Crystal	System	Theory	Remark	Anharmonic vibrational frequency in the Morse approximation [1/cm]
α-cristobalite SiO2(101) surface with 4.9 single silanol groups per nm²	band of the O-H stretch of hydrogen-bonded OH bonded to Ge (the higher in wavenumber of 2 such; one mode per cell) at the reacting site before the step Ge-O-H* + HfCl4 → Ge-O-HfCl3* + HCl (earlier: GeCl4 binds at O-H and loses Cl as HCl, then H2O replaces the grafted group's Cl with OH, releasing HCl (three times)), in-plane cell area of 1.6 nm²	r2SCAN+rVV10	such values missed their lab check in r2SCAN+rVV10; rough for a hydrogen-bonded group	3286